First-principles data

Compound & Case & Functional & Remark & Energy of reaction with all species adsorbed separately [eV] \\
\hline
HCOOH* → CHOH* + O* on Ru(0001) precovered with 5.9 CO/nm² & cell cross-section 1.02 nm^2 & optB88-vdW//rev-vdW-DF2 & not checked against measurements; an adsorbed state may be short-lived & -0.44 \\
the reaction MoN(CO)2* → Mo(CO)2* + N* on Mo(110) & - & r²SCAN+rVV10//rev-vdW-DF2 & this method puts whole depositions too far uphill & 0.16 \\